Simulation summary

- the reaction Sc(MeCp)3* → Sc(cyclo[C(CH2)CHCHCHCH])(MeCp)2* + H* on Al/Sc-terminated Al3Sc(111) precovered with 3.4 C2H5 per nm², 2.03 nm² cell: rev-vdW-DF2 (remark: this method missed its lab check on clean surfaces' barriers; the surface itself rearranges; the layer rearranges into a higher form than its reference, and a lower one may exist) energy barrier for the surface reaction from the adsorbed initial state 1.02 eV, coverage-induced shift of the transition-state energy from its clean-surface value, both relative to the gas phase 0.69 eV
- isolated Al adatom at the A-type step (square microfacet) of Os(0001): transition-state theory on RPBE with r2SCAN+rVV10's prefactor (remark: the same calculation in r2SCAN+rVV10 missed its lab check on barriers; only a scale, as the barrier is under 3 kT) hop-over (roll-over) step-descent rate per path at 250 °C 3.8e+11 s⁻¹, hop-over (roll-over) step-descent rate per path at 400 °C 6.4e+11 s⁻¹
- silicon carbodiimide nitride (Si₂CN₄) (Aea2), Gd_C defect: DD-RSH-CAM (remark: this method missed its lab check on levels) zero-phonon energy for electron capture at a centre of charge 0 3.75 eV, Franck–Condon relaxation energy on electron trapping by the 0 charge state 1.65 eV, vertical emission energy for radiative electron capture by the 0 state 2.10 eV, emission FWHM at 300 K for electron capture in charge state 0 0.84 eV
- thermal ALD of RhAl on Al/Rh-terminated RhAl(110) from [RhCl(PF3)2]2, then Al(N(CH3)2)3, then H2, doses: 10 Pa for 2 s then 100 Pa for 10 s then 100 Pa for 10 s, with 5 s purges: a mean-field microkinetic model on r2SCAN+rVV10//rev-vdW-DF2 (worse than guessing on published processes) (remark: this model missed its lab check; growth from the precursor alone may be false; self-limited growth) net number of Al atoms deposited per unit area per cycle at 300 °C 18 atoms/nm², net number of Rh atoms deposited per unit area per cycle at 300 °C 17 atoms/nm²